transition-state theory on rev-vdW-DF2//r2SCAN+rVV10 gives the etch step (*O)3Si(OH) + H2O(g) → (*O)2Si(OH)2 + *OH (H2O breaking the Si-O back bond, with a neighbouring group of the surface as the proton's relay) on amorphous SiO2 with 1.4 free OH per nm² (at the Si that starts bonded to O at 1.62, O at 1.64, O at 1.64 and O at 1.66 Å, whose 1.64 Å bond breaks, 1.45 nm² cell) (remark: r2SCAN+rVV10 missed its lab check on barriers; a higher saddle may lie on the way; one patch of a glass that a learned potential made; one site of one small amorphous model; other bonds change too; the surface is metastable, as it has a lower form) a decadic logarithm of the barrier-crossing frequency per vacant site in s⁻¹ from the gas at 1 Torr and 250 °C of -9.9, a decadic logarithm of the barrier-crossing frequency per vacant site in s⁻¹ from the gas at 1 Torr and 600 °C of -5.6, a decadic logarithm of the barrier-crossing rate constant in s⁻¹ from the adsorbed state at 25 °C of -21.7, a decadic logarithm of the barrier-crossing rate constant in s⁻¹ from the adsorbed state at 250 °C of -7.3 and a decadic logarithm of the barrier-crossing rate constant in s⁻¹ from the adsorbed state at 600 °C of 0.3. transition-state theory on RPBE//r2SCAN+rVV10 predicts that the reaction SiH3CH3(g) → SiH2CH3* + H* (dissociative adsorption) at two neighbouring atoms of a step's edge (bare Si and bare Si) on otherwise H-covered Si(001)-2×1 with unrebonded SB steps (4.73 nm² cell) (remark: r2SCAN+rVV10 missed its lab check on barriers; a spin crossing wasn't calculated) has a log10 of the number of barrier crossings per second per free site from the gas at 1 Torr, 400 °C of -1.8, a log10 of the number of barrier crossings per second per free site from the gas at 1 Torr, 600 °C of -1.0, a log10 of the number of barrier crossings per second per free site from the gas at 1 Torr, 800 °C of -0.4 and a log10 of the number of barrier crossings per second per free site from the gas at 1 Torr, 1000 °C of 0.1.